First-principles data

Task: estimate the hybrid DFT (HSE06) result for K2NaAu3C6 (space group C2/m) (remark: doubtful: it includes the strain energy of another functional's geometry).
Answer: energy of mixing from NaAuC2 and KAuC2 in the P4/mmm structure 12.13 meV/atom